crystal; space group; system; theory; remark; result
Ag5RhCo6Al4; Fmm2; -; DFT-PBEsol; -; average volume per atom 13.4 Å³ per atom
Ga2 La1 Sc2; I4/mmm; neutral gallium on the lanthanum site, 25-atom host supercell, chemical potentials taken from the elemental phases; BEEF-vdW; doubtful: it includes the strain energy of another functional's geometry; formation energy E_f 2.83 eV
Ba2 Cu2 O1 S3; Fmmm; -; HSE12s; doubtful: the cell and its end members may not have kept one structure; ΔE_mix vs. P4/mmm BaCuO2 and P4/mmm BaCuS2 103.1 meV per atom
Ga2 Po1 Te3 Zn1; Cm; -; PET-MAD-S 1.6 (machine-learned potential); -; formation energy from the elements -0.42 eV/atom